Calculations on Hf replacing Ga paired with a missing Ga atom (Hf_Ga–V_Ga) in beta-Ga2O3 (on the Ga site with 4 O neighbours at a mean 1.84 Å and the Ga site with 4 O neighbours at a mean 1.84 Å, net spin 1 μB at charge -1 and 0 μB at charge -2, in a metastable form at charge -1) with DD-r²SCAN (remark: it has rearranged away from the named sites; one charge is never the lowest (negative U)) yield a double acceptor level (1-/2-) above Ev of 2.29 eV and a double acceptor level (1-/2-) below Ec of 3.25 eV. With DD-RSH-CAM, we obtain for a Fe interstitial defect (Fe_i) in rutile MgF2 (remark: a lower state may be missing; the guest may have taken a host atom's site; this method missed its lab check) a lower limit of the stable charge states of -2 e. Calculations on the gas-phase protolysis WH2Cp2 + CH3CH2OH → WH2(CH3CH2O)Cp + CpH with PBE0-D3(BJ)//ωB97X-D3(BJ) (remark: the same calculation in ωB97M-V missed its lab check on activation energies; part of the path wasn't followed, so the barrier may be higher) yield a 298 K activation enthalpy for the singlet channel measured from the separated-reactant asymptote of 135.0 kJ/mol. With r²SCAN-D4//ωB97X-D3(BJ), we obtain for the gas-phase dissociation ScCl3(PMe3) → ScCl3 + PMe3 (remark: not checked against measurements) a BDE(0 K) of 1.60 eV. With r²SCAN+rVV10, we obtain for a shorted capacitor of polar (Pca21) HfO2 (111) between Ru(0001) electrodes (6 cation planes thick, hcp Ru strained to fit the film, abrupt single-domain model, polarization counted from cubic fluorite, with 1 O added for each outermost cation at its top interface, polarized toward the top interface) (remark: not checked against measurements) a zero-field out-of-plane polarisation of the structure at the film centre, referenced to the cubic fluorite phase of 39.6 μC/cm2, an electric flux density at the center of the film of 42.3 μC/cm2, an out-of-plane strain ε33 at the film's midplane (reference: bulk at the same in-plane lattice) of 0.0 % and a mean out-of-plane polar cation–anion displacement δz in the bulk crystal of 0.17 angstrom. Calculations on a single carbon atom on a suspended single-layer 1H-MoS2 membrane with one sulfur atom missing from its upper side (where it lands from below) with r²SCAN+rVV10 (remark: bonds of the sheet break open) yield a net magnetic moment of 0.00 Bohr magnetons. With harmonic transition-state theory on RPBE//rev-vdW-DF2, we obtain for the reaction Zr(C2H5)CpCl2* → Zr(C2H4)CpCl2* + H* on Al-terminated D023-ZrAl3(110) (remark: a bond is so stretched that an adsorbate may be little more than its pieces; the barrier may be too low, as DFT didn't follow the whole path; the barrier may be far too high, as the path may not begin at the reactant's lowest pose) a log₁₀ of the forward rate constant kf (s⁻¹) at 200 °C of 3.9, a log₁₀ of the forward rate constant kf (s⁻¹) at 300 °C of 5.5 and a log₁₀ of the forward rate constant kf (s⁻¹) at 400 °C of 6.6. Calculations on a Ge dangling-bond defect (three Si nearest neighbors) near the interface of SiO2 with (001)-oriented relaxed Si0.75Ge0.25 (0.5 Å into the Si0.75Ge0.25 from interface 2, total charge 0, reaction: Ge-H → bare Ge + H in a nearby bond) with RPBE (remark: one path at one site in one model; the products have a lower arrangement; the same calculation in HSE06 missed its lab check) yield a total-energy change from initial to final state of 1.80 eV. Calculations on a Zn atom (neighbours O at 1.89, 1.96 and 2.05 Å; H at 1.61 Å; nearest metal In at 2.93 Å; 1.61 Å from the defect) at interstitial H (charge -1; as H on metal; nearest metals Zn at 1.6 Å, In at 1.9 Å, In at 3.0 Å, In at 3.4 Å and In at 3.5 Å) in amorphous In-Ga-Zn oxide (In:Ga:Zn = 3:1:1) with r2SCAN meta-GGA (remark: such values missed their lab check; a learned potential made the glass; usually not the lowest form at this charge) yield a ⁶⁷Zn C_Q of -23.7 MHz and an asymmetry ηQ of the quadrupole coupling tensor of 0.66. Calculations on the band of the N-H stretch of weakly hydrogen-bonded NH bonded to two Si (3 modes per cell) at the reacting site before the step N-H* + HfCl4 → N-HfCl3* + HCl on (0001)-oriented β-Si3N4 with 6.0 NH2 and 6.0 NH surface species per nm² (1.5 nm² cell) with rev-vdW-DF2 yield a mean bond length ⟨r⟩ of the stretching bonds of 1.032 angstrom. Calculations on the band of the bend of OH bonded to two Al (mixed with the bend of CH bonded to two C; the 4th highest in wavenumber of 4 such; one mode per cell) at the reacting site after the step O-H* + Hf(MeCp)2Me(OMe) → O-Hf(MeCp)2(OMe)* + CH4 on hydroxylated α-Al2O3(0001) surface with 15.3 bridging OH groups per nm² (1.4 nm² cell) with DFT (PBEsol) (remark: not checked against measurements; the product may have lower forms; less sure, as it couples to atoms that were held) yield an integrated IR absorption intensity per cell, polarised along the surface normal of 0.7 km/mol. With HSE06 on r²SCAN geometries, we obtain for a Zn atom (bonded to 4 O; 3.57 Å from the defect) at an O vacancy with one H 2.2 Å away (charge -1; as H on metal; the missing O was bonded to 2 Ga and 2 Zn; the metals nearest to the vacant site are Ga at 1.4 Å, Ga at 1.6 Å, Zn at 2.1 Å, Zn at 2.6 Å and Zn at 2.7 Å) in amorphous Ga-Zn oxide (Ga:Zn = 1:1) (remark: such values missed their lab check; a learned potential made the glass; metals trap two of the electrons) a ⁶⁷Zn C_Q of -13.3 MHz. With r2SCAN meta-GGA, we obtain for Mg on Hf's site next to a vacancy of O in HfZrO4 (Pc) (on the O site with 2 Hf + 1 Zr neighbours at a mean 2.11 Å, net spin 0 μB at charge 0 and 1 μB at charge -1) (remark: this method missed its lab check) an acceptor level (0/1-) above Ev of 3.61 eV and an acceptor level (0/1-) below Ec of 0.86 eV. With DFT (PBEsol), we obtain for tetragonal (P42/nmc) ZrO2 (clamped to the polar phase's (101) plane at +2% biaxial strain, in its own lowest orientation) (remark: the same calculation in r2SCAN+rVV10 missed its lab check) an energy difference from the polar Pca2_1 film, E − E_film(Pca2_1) of 16.6 meV per formula unit. With r²SCAN ΔSCF on r²SCAN+rVV10 geometries, we obtain for a C atom (in CH2O; bonded to 2 H and O, and to Ir of the surface) of the adsorbed product of the step OMe* → H2C=O* + H* (earlier: OMe is adsorbed alone) on adsorbate-free Ir(111) (coverage 0.98 per nm²) (remark: the product may have lower forms) a C 1s BE (vs. EF, one-point calibration to experiment) of 284.32 eV. With HSE06-D3(BJ)//r²SCAN+rVV10, we obtain for the reaction O-SiHCl2* + H2 → O-SiH2Cl* + HCl (co-reactant's ligand exchange; following O-H* + SiHCl3 → O-SiHCl2* + HCl; the grafted Si is bonded to one O of the surface) on α-cristobalite SiO2(101) with 4.9 single silanols per nm² (1.63 nm² cell) (remark: not checked against measurements) an energy of adsorption of the unreacted species (exothermic taken as negative) of -0.08 eV, a final-state energy with the by-product desorbed, referenced to the isolated reactants of 0.98 eV, a net energy change from isolated reactants to isolated products at the most favorable site examined of 0.90 eV, an energy of reaction with all products still adsorbed, relative to the isolated reactants of 0.77 eV and a gaseous product desorption energy of 0.21 eV. Calculations on the reaction Bi (adatom) + As (top layer) → Bi (top layer) + As (adatom) (an adatom's exchange into the top layer) on adsorbate-free InAs(110) (1.57 nm² cell) with HSE06-D3(BJ)//r²SCAN+rVV10 (remark: not checked against measurements) yield an activation barrier of 0.88 eV and an Ea,rev (from an intermediate) of 0.52 eV. Calculations on S replacing N paired with a missing Al atom (S_N–V_Al) in wurtzite AlN (P63mc) (charge 0, spin 1, about Cs symmetry, nucleus: N with 4 Al at 1.89 to 1.90 Å, 2.9 Å from the atom with the most spin, mean of 2 alike, the lower in isotropic coupling's size of 2 such) with PBEsol on HSE06 geometries yield an isotropic part of the nitrogen-14 hyperfine tensor of 1.26 MHz, a ¹⁴N anisotropic hyperfine constant b (A∥ = a + 2b) of 1.08 MHz, a CQ(¹⁴N) of -0.06 MHz and a ∫(ρ↑ − ρ↓) dV over the atom's Voronoi cell of 0.039 electrons. Calculations on a Ti atom (bonded to 3 N at 2.00 to 2.09 Å, 1 F at 2.12 Å and 1 O at 2.19 Å; bonded to the added F; in the electrode's outer plane that the polarization points away from) at interstitial F (2.1 Å into the orthorhombic Hf0.5Zr0.5O2 from the electrode's outer plane that the polarization points away from) in a stack of orthorhombic Hf0.5Zr0.5O2 between TiN(111) electrodes with 5.6 more O per nm² with LAK ΔSCF on r²SCAN geometries (remark: atoms' shifts narrowly missed their lab check; one small model of the interface; the oxide has a head-to-head domain wall) yield a Fermi-level-referenced Ti 2p3/2 binding energy (calibrated with one measured line) of 454.85 eV and a Ti 2p XPS peak shift on the binding-energy scale, measured from the mean position inside the defect-free electrode of -0.17 eV. With LAK ΔSCF on r²SCAN geometries, we obtain for an In atom (neighbours O at 2.17, 2.18, 2.18, 2.20, 2.22 and 2.29 Å; nearest metal Zn at 3.15 Å) in amorphous indium-zinc oxide (1:5 In:Zn) (defect-free, quenched sample 4) (remark: not checked against measurements; a learned potential made the glass) an In 3d core-level binding energy shift relative to the In average in the defect-free film of -0.26 eV. With RPBE//rev-vdW-DF2, we obtain for the reaction Ti(C6H6)2(g) + 2 SiH3Cl(g) → TiSi2(s) + 2 C6H6(g) + 2 H2(g) + 2 HCl(g) (remark: this method missed its lab check, putting depositions too far uphill) a ΔE_elec of reaction of -0.65 eV, a ΔG_rxn (200 °C, each gas at 1 bar) of -2.35 eV, a ΔG_rxn (300 °C, each gas at 1 bar) of -2.68 eV and a ΔG_rxn (400 °C, each gas at 1 bar) of -3.02 eV. Calculations on the reaction P2(g) → P2* (adsorption of a growth species) on adsorbate-free InAs(110) (1.57 nm² cell) with HSE06-D3(BJ)//r²SCAN+rVV10 (remark: not checked against measurements) yield an adsorption energy Ead (more negative means stronger binding) of -1.13 eV. With r²SCAN+rVV10//rev-vdW-DF2, we obtain for the reaction AlH(CH3)2* → AlH(CH3)* + CH3* on Al/Ni-terminated NiAl(110) precovered with 1.2 iPr-amd per nm² (1.64 nm² cell, iPr-amd: N,N'-diisopropylacetamidinate) (remark: the same calculation in rev-vdW-DF2 missed its lab check on clean surfaces' barriers) an energy barrier for the surface reaction from the adsorbed initial state of 0.38 eV, a reverse activation barrier from the separately adsorbed products of 0.30 eV and an apparent activation barrier, referenced to the gas-phase reactant of -1.60 eV. With LC-ωPBE-D3(BJ)/SMD//B3LYP-D4, we obtain for the aqueous cleavage of the Zr-O bond of Zr(OH)3-OZr(OH)3 (a cluster model of ZrO2) by F⁻ (4 further explicit waters, etchant at 1 mol/L, a path on which the metal first binds the new group) (remark: this method missed its lab check; includes the metal's uptake of water; the metal may hold too few waters; forms with a further bridge, which can be much lower, were left out) a complexation free energy at 25 °C (reactant complex minus separated reactants) of -70.1 kJ/mol, a Gibbs free energy change at 25 °C from the separated reactants to transition state 1 (Zr-F bond-forming step) of -40.8 kJ/mol, a relative free energy of the pre-cleavage intermediate carrying a new non-aqua ligand on the metal (25 °C, sum of isolated reactants set to zero) of -112.5 kJ/mol, a G_rel(TS2) at 25 °C (Zr–O bond rupture, isolated reactants = 0) of -59.3 kJ/mol and a Gibbs free energy change from the separated reactants to the product complex at 25 °C of -89.8 kJ/mol. Calculations on the reaction O-H* + WF6 → O-WF5* + HF (first ligand exchange) on hydroxylated monoclinic HfO2(-111), with 2.3 terminal OH, 2.3 bridging OH and 2.3 H2O per nm² (1.31 nm² cell) with rev-vdW-DF2//r²SCAN+rVV10 (remark: r2SCAN+rVV10 missed its lab check on barriers; a higher saddle may lie on the way; other bonds change too) yield an overall kinetic barrier (largest E_later − E_earlier over all pairs of states, counting desorption) of 1.17 eV. Calculations on a Ga atom (bonded to 6 O; 2.41 Å from the defect) at two interstitial H from a split H2 (charge 0; as one H on metal and a hydroxyl; the metals nearest to either H are In at 1.9 Å, In at 2.4 Å, Ga at 2.4 Å, In at 2.5 Å and In at 2.9 Å) in amorphous indium-gallium oxide (3:1 In:Ga) with HSE06 on r²SCAN geometries (remark: such values missed their lab check; a learned potential made the glass; the sign means little, as η is near 1) yield a gallium-71 quadrupolar coupling C_Q of 12.6 MHz. With r²SCAN+rVV10, we obtain for a single Rh adatom on Si(100)-(2×1), with one H on each dimer atom a nearest-neighbor Si distance at the saddle point of the minimum-barrier hop of 2.23 angstrom, a saddle-point height over the outermost atom of the clean surface, lowest-energy hopping path of -1.71 angstrom, a q_Bader(TS), lowest-barrier hop of -1.00 e and an absolute Hirshfeld spin moment of the adatom at the saddle point of the easiest hop of 0.48 Bohr magnetons. With HSE06-D3(BJ)//r²SCAN+rVV10, we obtain for the reaction Hf(acac)2* + 2 F* → Hf vacancy + HfF2(acac)2(g) at a top Hf atom (originally bonded to 6 F) on HfF4(-111) (1.78 nm² cell) (remark: not checked against measurements) a ΔE_des of the etch product of 3.60 eV. Calculations on ion-pair production in the gas phase (e + La(OAc)3 → La(OAc)2⁺ + OAc⁻ + e) with ωB97M-V//ωB97X-D3(BJ) (remark: not checked against measurements) yield an Eth (thermochemical, 0 K) of 7.69 eV. Calculations on gaseous NbO(NH2) (name: amidooxoniobium) with G0W0@ωB97X-D3(BJ)//ωB97X-D3(BJ) (remark: not checked against measurements) yield an ionization energy of occupied level 1, counted from the highest, degenerate levels grouped of 7.1 eV, an ionization energy of occupied level 2, counted from the highest, degenerate levels grouped of 7.6 eV, an ionization energy of occupied level 3, counted from the highest, degenerate levels grouped of 10.1 eV, an ionization energy of occupied level 4, counted from the highest, degenerate levels grouped of 11.6 eV, an ionization energy of occupied level 5, counted from the highest, degenerate levels grouped of 11.9 eV and an ionization energy of occupied level 6, counted from the highest, degenerate levels grouped of 12.1 eV. Calculations on V-substituted 2H-MoTe2 (P63/mmc, 2% of Mo replaced, N_V = 2.6×10²⁰ cm⁻³) (bulk layered crystal, periodic array of neutral dopants, at the undoped r2SCAN+rVV10 lattice) with r²SCAN on r²SCAN+rVV10 geometries (remark: not checked against measurements) yield a SOC correction to EV − EF in a rigid-band model of the pristine host at equal hole density of -0.013 eV. Calculations on an O atom (bonded to 3 Ga; 3.02 Å from the defect) at interstitial H (charge -1; as a hydroxyl; nearest metals Ga at 2.3 Å, Zn at 2.6 Å, Ga at 2.6 Å, In at 2.8 Å and Zn at 2.9 Å) in amorphous In-Ga-Zn oxide (In:Ga:Zn = 1:4:1) with r2SCAN meta-GGA (remark: not checked against measurements; a learned potential made the glass; metals trap two of the electrons, and in HSE06 such forms are almost never as stable as charge +1; includes a lasting rearrangement of the glass; without the cell's charged background, about 0.2 eV higher per unit of positive charge; with the core hole its sign may differ) yield an O 1s binding energy shift in the initial-state approximation, relative to the O mean in the pristine film of 0.59 eV and an initial-state ΔBE(O 1s) vs. the same atom without the defect of -0.04 eV.